Computed values

With r²SCAN+rVV10 with HSE06 band edges, we obtain for Pm-3m CsPbF3(100) on P-3m1 La2O2S(0001) (remark: this method missed its lab check) a band offset CBM(CsPbF3) − CBM(La2O2S) of -0.82 eV.